Simulation summary

Compound	System	Functional	Remark	Result
an isolated pair of neutral V and Pt atoms	lowest electronic state found, the interaction energy over the bare nuclei's repulsion	scalar-relativistic r2SCAN	not checked against measurements; r2SCAN's free V atom has a configuration that isn't the lowest in CCSD(T); lacks spin-orbit coupling, which matters here	screening function at an interatomic distance of 1.6 Å 0.000161; screening function at an interatomic distance of 1.8 Å -0.000160; screening function at an interatomic distance of 2 Å -0.000298
neutral Hf atom interacting with a neutral Au atom in vacuum	lowest-lying state found, rV(r)/(Z_1Z_2) in atomic units	scalar-relativistic r2SCAN	not checked against measurements; lacks spin-orbit coupling, which matters here	screening function at an interatomic distance of 1.1 Å 0.00246; screening function at an interatomic distance of 1.2 Å 0.00168; screening function at an interatomic distance of 1.3 Å 0.00114; screening function at an interatomic distance of 1.4 Å 0.000771; screening function at an interatomic distance of 1.5 Å 0.000512; screening function at an interatomic distance of 1.6 Å 0.000331